Calculated properties

Crystal & Space group & Functional & Result \\
\hline
rhombohedral Ti5Ge2N8 & R-3m & r2SCAN meta-GGA & bandwidth of hyperbolic dispersion 0.13 eV; chroma in the L*a*b* color space 8; L* value 63; redness (a*) 3; colour coordinate b* 8; minimum plasma frequency over polarization directions 0.20 eV \\
trigonal IrTa9Sb2 & P-3c1 & r2SCAN, intrinsic part, bands filled at 300 K & spin Hall conductivity (r2SCAN) -1163 ħ/e S/cm; collinear spin Hall conductivity from r2SCAN with spins parallel to the spin current 186 ħ/e S/cm \\
triclinic Sr3Ti2GeB6O18 & P-1 & DD-RSH-CAM with spin-orbit coupling & calculated E_gap 7.15 eV \\
hexagonal CuSbTeSe & P63mc & HSE06 hybrid DFT & calculated smallest direct band-gap energy E_g,dir 1.25 eV; calculated band gap including spin-orbit coupling 0.82 eV; calculated density 6.21 g/cm³; E_hull (compound itself excluded from the hull) 37 meV/atom \\